Simulation summary

Crystal; Case; Theory; Remark; Segregation energy vs. lowest-energy bulk site in Ir (E_seg < 0: bound) [eV]
O interstitial at the asymmetric Σ75 (3 -4 0)/(2 -11 10) grain boundary in fcc Ir (misorientation 52.2°); site ranked 16 of 132 from the most stable by a learned potential, 0.9 solute atoms per nm²; r2SCAN; not checked against measurements; -1.39